Q: What does HSE06 ΔSCF on r2SCAN geometries give for a Zn atom (neighbours O at 1.94, 2.02, 2.08 and 2.24 Å; H at 1.78 Å; nearest metal Zn at 2.93 Å; 1.78 Å from the defect) at interstitial H (charge -1; as H on metal; nearest metals Zn at 1.8 Å, Ga at 1.8 Å, In at 2.1 Å, In at 2.7 Å and Zn at 3.1 Å) in InGaZnO4 (amorphous) (remark: not checked against measurements; a learned potential made the glass; usually not the lowest form at this charge; without the cell's charged background, about 0.2 eV higher per unit of positive charge)?
A: The zinc 2p core-level binding energy minus its mean value in the film without defects is -0.62 eV.